KMgBi in P4/nmm, no. 129, +2.25% shear strain between [100] and [001]
functional: PBE+D3
E<sub>strain</sub>: 0.475 meV/atom
shear stress σ<sub>s</sub>: 0.201 GPa

ordered In<sub>0.2</sub>Ga<sub>0.8</sub>N in R3m, no. 160, +3% shear strain between [11-20] and [1-100]
functional: GFN1-xTB (tight binding)
E<sub>strain</sub>: 1.958 meV/atom
shear stress σ<sub>s</sub>: 1.533 GPa

ordered InP<sub>0.5</sub>As<sub>0.5</sub> in Cm, no. 8, +0.8% biaxial strain in the (001) plane
functional: LDA
E<sub>strain</sub>: 1.321 meV/atom
mean in-plane stress (negative in compression): 1.016 GPa

ordered Hf<sub>0.25</sub>Ti<sub>0.75</sub>O<sub>2</sub> in C2/m, no. 12, +0.75% shear strain between [100] and [010]
functional: CHGNet 0.3.0 (machine-learned potential)
E<sub>strain</sub>: 0.171 meV/atom
shear stress σ<sub>s</sub>: 0.646 GPa

monoclinic silver(I) carbonate, +3.6% shear strain between [100] and [010]
functional: PBE
E<sub>strain</sub>: 0.330 meV/atom
shear stress σ<sub>s</sub>: 0.211 GPa

O3-NaScO<sub>2</sub>, +4.5% biaxial strain in the (0001) plane
functional: rev-vdW-DF2
E<sub>strain</sub>: 43.44 meV/atom
mean in-plane stress (negative in compression): 12.32 GPa

Pd3CoSe2Te2 in P3m1, +2.4% biaxial strain in the (0001) plane, other dimensions held
functional: MACE-MPA-0 (machine-learned potential)
E<sub>strain</sub>: 13.82 meV/atom
mean in-plane stress (negative in compression): 4.447 GPa

ordered Hf<sub>0.5</sub>Zr<sub>0.5</sub>N in P4/nmm, no. 129, -1% biaxial strain in the (001) plane
functional: SevenNet-0 (machine-learned potential)
E<sub>strain</sub>: 3.252 meV/atom
mean in-plane stress (negative in compression): -4.327 GPa

alpha-GeTe in R3m, -1.6% biaxial strain in the (10-10) plane
functional: PBEsol
E<sub>strain</sub>: 1.910 meV/atom
mean in-plane stress (negative in compression): -0.803 GPa

Ga<sub>3</sub>PAs<sub>2</sub> in P3m1, no. 156, +1% biaxial strain in the (0001) plane
functional: PBE
E<sub>strain</sub>: 2.159 meV/atom
mean in-plane stress (negative in compression): 1.495 GPa

ordered Sc<sub>0.5</sub>Al<sub>0.5</sub>BN<sub>2</sub> in Pm, no. 6, -3% uniaxial strain along [001]
functional: PBEsol
E<sub>strain</sub>: 6.965 meV/atom
uniaxial stress (tension positive): -8.450 GPa

ordered In<sub>0.6</sub>Al<sub>0.4</sub>As in Cm, no. 8, +0.75% biaxial strain in the (001) plane
functional: PBEsol
E<sub>strain</sub>: 0.921 meV/atom
mean in-plane stress (negative in compression): 0.758 GPa

Li2PtC2 in P-3m1, +0.5% uniaxial strain along [11-20]
functional: r2SCAN
E<sub>strain</sub>: 0.006 meV/atom
uniaxial stress (tension positive): -0.073 GPa

BSb, sheet, +3.6% biaxial strain in its plane
functional: PBE+D3(BJ)
E<sub>strain</sub>: 56.25 meV/atom
mean normal membrane stress (tension positive): 3.790 N/m

AlN, sheet, +0.8% biaxial strain in its plane
functional: PBE
E<sub>strain</sub>: 3.165 meV/atom
mean normal membrane stress (tension positive): 1.605 N/m

ordered Bi<sub>2</sub>Se<sub>0.5</sub>Te<sub>2.5</sub>, sheet, +1% uniaxial strain along a shortest lattice vector
functional: PET-OMAD-S (machine-learned potential)
E<sub>strain</sub>: 0.396 meV/atom
uniaxial membrane stress (negative in compression): 0.394 N/m

Ga<sub>3</sub>P<sub>2</sub>N in Cc, no. 9, -2.4% uniaxial strain along [010], other dimensions held
functional: PBE
E<sub>strain</sub>: 6.333 meV/atom
uniaxial stress (tension positive): -4.884 GPa

KCoNiIn<sub>9</sub> in P-6m2, no. 187, +1.2% biaxial strain in the (10-10) plane
functional: PBEsol
E<sub>strain</sub>: 1.579 meV/atom
mean in-plane stress (negative in compression): 1.123 GPa

Cd3Ga2SnO8 in Cm, +2.4% biaxial strain in the (001) plane
functional: LDA
E<sub>strain</sub>: 8.527 meV/atom
mean in-plane stress (negative in compression): 4.676 GPa

ordered Sc<sub>0.5</sub>In<sub>0.5</sub>N in R-3m, no. 166, -2.4% biaxial strain in the (0001) plane, other dimensions held
functional: PBEsol
E<sub>strain</sub>: 22.64 meV/atom
mean in-plane stress (negative in compression): -13.46 GPa

ordered Ga<sub>2.5</sub>Al<sub>0.5</sub>N<sub>2</sub>P in Cm, no. 8, -2% biaxial strain in the (001) plane
functional: MS2
E<sub>strain</sub>: 9.655 meV/atom
mean in-plane stress (negative in compression): -5.459 GPa

ordered TlInI<sub>0.5</sub>Cl<sub>0.5</sub>Br in P4mm, no. 99, -3.6% uniaxial strain along [110], other dimensions held
functional: PBE
E<sub>strain</sub>: 3.726 meV/atom
uniaxial stress (tension positive): -0.966 GPa

W<sub>7</sub>Nb in P-4m2, no. 115, +1.6% uniaxial strain along [100]
functional: GFN1-xTB (tight binding)
E<sub>strain</sub>: 8.300 meV/atom
uniaxial stress (tension positive): 9.078 GPa

rock-salt lithium chloride, +2% biaxial strain in the (001) plane
functional: r2SCAN
E<sub>strain</sub>: 2.136 meV/atom
mean in-plane stress (negative in compression): 1.279 GPa

Cd3HgSTe3 in Pm, +0.5% biaxial strain in the (100) plane
functional: Stillinger-Weber (force field)
E<sub>strain</sub>: 0.420 meV/atom
mean in-plane stress (negative in compression): 0.430 GPa

CsCuCl3 in C2221, +0.5% biaxial strain in the (001) plane
functional: BLYP+D3
E<sub>strain</sub>: 0.217 meV/atom
mean in-plane stress (negative in compression): 0.237 GPa

Sn<sub>4</sub>AsF<sub>4</sub>Cl in Cm, no. 8, +3% biaxial strain in the (010) plane, other dimensions held
functional: vdW-DF2
E<sub>strain</sub>: 5.790 meV/atom
mean in-plane stress (negative in compression): 1.135 GPa

AlBN<sub>2</sub> in P3m1, no. 156, -2% biaxial strain in the (0001) plane
functional: PET-MAD-S 1.6 (machine-learned potential)
E<sub>strain</sub>: 12.76 meV/atom
mean in-plane stress (negative in compression): -12.98 GPa

WS2, sheet, +1.5% biaxial strain in its plane
functional: LDA
E<sub>strain</sub>: 6.894 meV/atom
mean normal membrane stress (tension positive): 2.721 N/m

NbTi<sub>3</sub>O<sub>8</sub> in C2/m, no. 12, -1% biaxial strain in the (001) plane
functional: PET-OMat-S (machine-learned potential)
E<sub>strain</sub>: 2.089 meV/atom
mean in-plane stress (negative in compression): -3.026 GPa

wurtzite aluminium arsenide in P6<sub>3</sub>mc, no. 186, +1.5% biaxial strain in the (0001) plane
functional: MACE-MPA-0+D3(BJ) (machine-learned potential)
E<sub>strain</sub>: 5.330 meV/atom
mean in-plane stress (negative in compression): 2.447 GPa

ordered Hf<sub>0.5</sub>Zr<sub>0.25</sub>Ti<sub>0.25</sub>O<sub>2</sub> in Pm, no. 6, +3% biaxial strain in the (010) plane
functional: SevenNet-0+D3(BJ) (machine-learned potential)
E<sub>strain</sub>: 16.95 meV/atom
mean in-plane stress (negative in compression): 7.614 GPa